Formula, Symmetry, Theory, Remark, Result
Rb2InLaS4, P2/m, SCAN, -, direction-averaged hole mass m_h (harmonic mean) 0.714 m_0
Rb5NaC2O6F2, Pm, DFT (LDA), doubtful, direction-averaged hole mass m_h (harmonic mean) 4.913 m_0
RbK2TlCl4, #10, vdW-DF-cx, doubtful, direction-averaged hole mass m_h (harmonic mean) 1.775 m_0
NaLaSn2O6, R3, DFT-PBEsol, -, direction-averaged hole mass m_h (harmonic mean) 1.688 m_0
Ba3GeO, #74, DFT-r2SCAN, doubtful: the gap is so narrow that the bands may be inverted, direction-averaged hole mass m_h (harmonic mean) 0.188 m_0
ScMoN3, Ama2, rev-vdW-DF2, -, direction-averaged hole mass m_h (harmonic mean) 0.692 m_0
CaCu2SiS4, I-42m, DFT-r2SCAN, -, direction-averaged hole mass m_h (harmonic mean) 0.847 m_0
Be2CdSe2Te, #36, DFT-r2SCAN, -, direction-averaged hole mass m_h (harmonic mean) 0.344 m_0
Sn3PbS3Se, #8, DFT-HSE06, -, direction-averaged hole mass m_h (harmonic mean) 0.140 m_0
NaSr2AcTe3Se, #6, DFT-r2SCAN, -, "direction-averaged hole mass m_h (harmonic mean) 0.569 m_0; maximum phonon frequency at Γ (simulation cell) 157.0 cm⁻¹; energy of mixing ΔE_mix (reference states: NaSr2AcTe4 and NaSr2AcSe4, both in space group P2/m) 5.331 meV atom⁻¹"
ordered KCaAs0.5P0.5, #115, DFT-PBEsol, doubtful, direction-averaged hole mass m_h (harmonic mean) 1.268 m_0
Rb2Na2TiTe4, C222, DFT-r2SCAN, -, direction-averaged hole mass m_h (harmonic mean) 0.924 m_0